{"compound": "ordered W0.75Mo0.25S0.5Te1.5", "space_group": "Pm", "system": "-1.2% strain applied along the [100] axis", "method": "r2SCAN+D3(BJ)", "lattice constant a [Å]": 6.181, "lattice constant b [Å]": 3.400, "lattice constant c [Å]": 13.82, "density [g/cm³]": 8.446, "mean distance to the nearest neighbour [Å]": 2.585, "shortest distance from W to its first shell of neighbours [Å]": 2.393}